{"formula": "tetragonal Mg₆LaSc", "sg": "P4/mmm, tetragonal", "xc": "PBEsol", "DOS within ~0.2 eV of EF [states/eV per atom]": 0.585, "arithmetic mean of the Voigt and Reuss shear moduli [GPa]": 26.71, "Young's modulus (Voigt–Reuss–Hill average) [GPa]": 65.88, "C11 [GPa]": 91.34, "C12 [GPa]": 1.65, "C13 [GPa]": 32.02}
{"formula": "MgTaRh2", "sg": "Fm-3m", "xc": "r2SCAN", "cell volume per atom [A^3/atom]": 15}